At the PET-MAD-S 1.6+D3(BJ) (machine-learned potential) level, rhombohedral ZnHgSeTe (R3m, rhombohedral) shows a V/N of 28.4 Å³/atom. At the PBE level, the point defect C_N in orthorhombic boron nitride (Fmm2, orthorhombic) (site fraction 1/12) shows a total magnetic moment per cell of 1 μB and a largest single-site spin moment (m_max) of 0.178 μB. According to r²SCAN, the (100) surface of NbNiAl2 (I-4m2) (3.8 Å film) has a computed energy band gap of 0.00 eV. According to PBEsol, the rhombohedral InCu₃O₂(0001) surface (R3̄m, rhombohedral) (6.5 Å thick layer) has a surface formation energy of 0.17 J/m2. According to PBEsol, trigonal CaAlAs (P3m1, trigonal) has a C33 of 56.50 GPa, a C44 of 33.02 GPa, a Poisson's ratio (Hill) of 0.262, a v_L (polycrystal) of 5.106 km s⁻¹, a transverse wave speed c_T in a polycrystalline solid of 2.900 km s⁻¹ and a Debye characteristic temperature from elastic data of 333.1 K. At the r²SCAN level, Sb substituting for Sn (next to 6 S) in Sn2S3Se (R-3m) (6.25% Sb) (remark: doubtful: the k-mesh, or the interpolation on it, may be too coarse) shows a doped-site bond distance d_avg, averaged over the 6 nearest neighbours of 2.577 angstrom and a change in average atomic volume of -0.238 %. At the PBE+D3 level, orthorhombic LuLaTe₆ (Amm2, orthorhombic) shows a computed energy band gap of 0.00 eV. At the r²SCAN level, the orthorhombic BaSnGe₂(001) surface (Cmcm, orthorhombic) (7.8 Å thick layer) (remark: doubtful) shows a total density of states (TDOS) at E_F of 0.112 states/eV per atom. At the PBEsol level, the neutral point defect Nb_Ti in monoclinic TiNb₂MoN₄ (P2/m, monoclinic) (supercell size: 32 atoms, reference: pure elements) shows an E_f of 0.94 eV. At the r2SCAN+D3(BJ) level, the (100) surface of NaZnSb (P4/nmm) (11.0 Å film) shows an electron affinity of 3.48 eV. According to MEAM (force field), rhombohedral CoCu₃ (R3̄m, rhombohedral) has a C44 of 45.57 GPa. According to PBEsol, the orthorhombic InGa₂N₃(100) surface (Cmc2₁, orthorhombic) (14.9 Å thick layer) has an avg. NN distance r_NN of 1.951 angstrom, a slab thickness between the outermost nuclei of 13.46 angstrom and a closest atom–atom distance of 1.836 angstrom. At the r²SCAN level, the monoclinic Sc₂TiSiO₇(010) surface (Cm, monoclinic) (13.0 Å thick layer) shows an ionization potential of 6.50 eV. At the PBEsol level, the neutral point defect v_W in orthorhombic WMoSi₄ (Cmmm, orthorhombic) (36-atom host supercell) shows a mean outward displacement of first-shell atoms from the defect site of -0.043 angstrom and a largest displacement magnitude among host-lattice atoms of 0.079 angstrom. According to LDA, a 2D form of trigonal Hf₂ZrS₆ (P3̄1m, trigonal) (4 ML) has an electron affinity of 5.61 eV. According to PET-OMat-S (machine-learned potential), a neutral In-on-Ga antisite (site 2 of 2) in InGa2As3 (P3m1) (24-atom cell, from the pure elements) has an E_f of 0.22 eV. At the PBEsol level, S substituting for P in BaCuP (P63/mmc) (1 in 8) (remark: doubtful) shows a N(E) within ~0.4 eV of E_F of 0.260 states/eV per atom. At the RPBE level, the point defect Bi_Ge in monoclinic GeSiN₂O (Cm, monoclinic) (25% Bi-doped) shows a total magnetic moment per cell of 1 μB and a largest single-site spin moment (m_max) of 0.282 μB. According to PBE, the point defect As_C in a sheet of carbon (site fraction 1/32) has a largest single-site spin moment (m_max) of 0.180 μB. At the PBEsol level, wurtzite gallium nitride (P6₃mc, hexagonal) shows an a of 3.183 angstrom, a unit-cell edge length c of 5.185 angstrom, a calculated density of 6.114 g/cc, an avg. NN distance r_NN of 1.946 angstrom and an average distance from N to its 4 nearest neighbors of 1.947 angstrom. In experiments on it, a = 3.189, c = 5.186 Å (wurtzite, single crystal, 5e+19 carriers per cm³, 298 K, high-pressure grown platelets) and the density is 6.1 g/cm³ (hexagonal, 293 K). According to LDA, the point defect Ti_Sc in rhombohedral ScInN₂ (R3̄m, rhombohedral) (site fraction 1/7) (remark: doubtful) has a total magnetic moment per cell of 0.333 μB and a largest single-site spin moment (m_max) of 0.177 μB. At the PBEsol level, a (110)-cut slab of HfRu (thickness ≈ 9 Å, Zr substituted for the outermost Hf) shows an avg. NN distance r_NN of 2.712 angstrom, a distance between the outermost atomic planes of 6.911 angstrom and a substituent–host nearest-neighbor distance in the film of 2.781 angstrom. At the PBEsol level, the rhombohedral AgGaNBr(112̄0) surface (R3m, rhombohedral) (10.0 Å thick layer) shows an electron affinity of 5.54 eV. According to PBE, the (100) surface of Cu2Zn (I4/mmm) (6.6 Å film) (remark: doubtful: it includes the strain energy of another functional's geometry) has a surface formation energy of 1.38 J/m2. At the HSE06 level, a sheet of InGaSe2 (P-3m1) (2 layers) shows an electron affinity of 4.04 eV. According to optB88-vdW, trigonal ZrTi₂N₃ (P3̄m1, trigonal) has a N(E) within ~0.4 eV of E_F of 0.395 states/eV per atom. At the r2SCAN+rVV10 level, the (010) surface of orthorhombic PtSi (Pnma) (7.2 Å film) shows a workfunction of 5.00 eV. Experiment gives PtSi (Pnma) a work function of 5.4 eV (approximate mid-value of reported values). According to LDA, a 2D form of NbSSe (remark: doubtful) has a N(E) within ~0.4 eV of E_F of 0.527 states/eV per atom. At the MACE-MPA-0 (machine-learned potential) level, the point defect Zn_In in α′-Ag₃In (Pm3̄m, cubic) (site fraction 1/8) shows a substitutional energy of 0.10 eV. At the PBEsol level, the (10-10) surface of TaN (P-62m) (10.5 Å film) shows a surface formation energy of 3.72 J/m2. According to r²SCAN, the (001) surface of rock-salt YbS (Fm-3m) (17.0 Å film) (remark: 4f levels left out) has an electron affinity of 2.51 eV. At the rev-vdW-DF2 level, the CsCl-type YRh(110) surface (4.8 Å thick layer) shows a workfunction of 3.56 eV.